Calculated properties

Within r2SCAN meta-GGA, B2 RuV (space group Pm3̄m) is found to have a density of states within about 0.2 eV of the Fermi level of 1.545 states/eV per atom, a mean Fermi velocity of 3.133 10⁵ m/s, a shear modulus (Hill average) of 82.89 GPa, a Young's modulus (Hill average) of 225.2 GPa, an elastic constant C11 of 347.3 GPa and an elastic constant C12 of 224.0 GPa.
Ga2Al3Sb5 (space group I-4m2) was studied in DFT (PBE), where its density equals 4.565 g/cm³, its mean distance to the nearest neighbour equals 2.695 Å, its lattice constant a equals 4.409 Å, its lattice constant c equals 31.04 Å and its mean distance from the Sb site to its 4 nearest neighbours equals 2.696 Å.